First-principles data

- Ga$_3$Al$_3$N$_5$P (#156): r2SCAN meta-GGA DOS within ~0.4 eV of E$_F$ 0.044 states/eV per atom
- Nb4SSe7 (P3m1): GFN1-xTB (tight binding) DOS within ~0.4 eV of E$_F$ 1.057 states/eV per atom
- ZrTi$_4$Nb$_3$N$_8$ (#160), uniaxially strained by +3% along [0001]: DFT-LDA DOS within ~0.4 eV of E$_F$ 0.403 states/eV per atom, E$_{strained}$ − E$_{unstrained}$ 9.853 meV atom⁻¹, longitudinal stress in uniaxial tension (+) or compression (−) 10.52 GPa
- Sc$_5$YN$_6$ (#12): RPBE DOS within ~0.4 eV of E$_F$ 0.036 states/eV per atom
- PdNi$_6$Cu$_2$Sn$_3$ (#164), under 4.5 GPa pressure: DFT (PBEsol) DOS within ~0.4 eV of E$_F$ 0.545 states/eV per atom
- ordered W$_{0.5}$Mo$_{0.5}$N (#156), P3m1-ordered, unlike-pair fraction 12%: DFT (PBE) DOS within ~0.4 eV of E$_F$ 0.366 states/eV per atom
- PbSi$_7$C$_4$Ge$_4$ (#156): DFT (PBE) DOS within ~0.4 eV of E$_F$ 0.268 states/eV per atom
- TaWSSe$_3$ (#6), uniaxially strained by -1.5% along [100]: r²SCAN+D3(BJ) DOS within ~0.4 eV of E$_F$ 0.307 states/eV per atom, E$_{strained}$ − E$_{unstrained}$ 2.837 meV atom⁻¹, longitudinal stress in uniaxial tension (+) or compression (−) -2.796 GPa
- Li$_2$PbIn (#63): DFT (PBE) DOS within ~0.4 eV of E$_F$ 0.364 states/eV per atom, energy relative to the P4/mmm ordering with 67% unlike pairs 2.863 meV atom⁻¹
- NbW$_2$MoSe$_8$ (#187): PBE+D3(BJ) DOS within ~0.4 eV of E$_F$ 0.217 states/eV per atom
- Cu3Au-type MnPt$_3$, spin polarization neglected: r2SCAN meta-GGA DOS within ~0.4 eV of E$_F$ 1.812 states/eV per atom
- LiScMn$_2$O$_4$ (#47): DFT (PBE) DOS within ~0.4 eV of E$_F$ 0.288 states/eV per atom, maximum local spin moment 2.883 Bohr magnetons